Calculated properties

r²SCAN predicts that Mg2HfO4 (space group C2/m) (at 600 K) has a median free path (heat carriers) of 42 nm, a median speed (heat carriers) of 3.5 km/s and a median lifetime (heat carriers) of 11 ps.
r²SCAN gives PbAc3Ga5O14 (lead actinium gallium oxide) (space group P321) (at 600 K) a median free path (heat carriers) of 2.8 nm, a median speed (heat carriers) of 1.9 km/s and a median lifetime (heat carriers) of 1.5 ps.
r²SCAN predicts that ZrIrSb (zirconium iridium antimonide) (space group F-43m) (at 300 K) has a median free path (heat carriers) of 49 nm, a median speed (heat carriers) of 2.4 km/s and a median lifetime (heat carriers) of 21 ps.
r²SCAN gives AsCa2NZn (space group P2_1/m) (at 300 K) a median free path (heat carriers) of 43 nm, a median speed (heat carriers) of 2.9 km/s and a median lifetime (heat carriers) of 14 ps.
r²SCAN predicts that half-Heusler hafnium nickel stannide (space group F-43m) (at 300 K) has a median free path (heat carriers) of 74 nm, a median speed (heat carriers) of 2.6 km/s and a median lifetime (heat carriers) of 22 ps.
r2SCAN+U predicts that Na2TiCl4 (sodium titanium chloride) (space group Pbam) (at 300 K) has a median free path (heat carriers) of 4.8 nm, a median speed (heat carriers) of 2.2 km/s and a median lifetime (heat carriers) of 2.2 ps.
r²SCAN predicts that half-Heusler HfCoSb (space group F-43m) (at 300 K) has a median free path (heat carriers) of 63 nm, a median speed (heat carriers) of 2.7 km/s and a median lifetime (heat carriers) of 21 ps.
r²SCAN gives Na2GeO3 (space group Cmc21) (at 600 K) a median free path (heat carriers) of 10 nm, a median speed (heat carriers) of 2.9 km/s and a median lifetime (heat carriers) of 3.4 ps.
r2SCAN+rVV10 predicts that AgGaSeTe (space group I2_12_12_1) (at 300 K) has a median free path (heat carriers) of 4.1 nm, a median speed (heat carriers) of 1.3 km/s and a median lifetime (heat carriers) of 3.7 ps.
r²SCAN gives CoScTe (cobalt scandium telluride) (space group F-43m) (at 300 K) a median free path (heat carriers) of 41 nm, a median speed (heat carriers) of 2.9 km/s and a median lifetime (heat carriers) of 13 ps.
r2SCAN+rVV10 predicts that GaAl3Sb4 (gallium aluminum antimonide) (space group P-43m) (at 600 K) has a median free path (heat carriers) of 330 nm, a median speed (heat carriers) of 2.5 km/s and a median lifetime (heat carriers) of 140 ps.
r2SCAN+rVV10 predicts that GeTe4Y2 (space group C2/m) (at 300 K) has a median free path (heat carriers) of 11 nm, a median speed (heat carriers) of 1.7 km/s and a median lifetime (heat carriers) of 5.8 ps.